Computed values

When orthorhombic KNa$_2$NiO$_3$ in Cmcm is calculated with PBE+U, the formation energy is -1.41 eV per atom.